Within r2SCAN meta-GGA, Si₅C (I4̄m2, #119) is found to have a DOS within ~0.2 eV of E_F of 0.039 states/eV per atom.